Within DFT (PBEsol), Cd2SeS in #115 (under uniaxial strain of -1% in the [100] direction) is found to have a lowest q = 0 optical phonon frequency ν_opt (minus sign if imaginary) of 47.69 1/cm.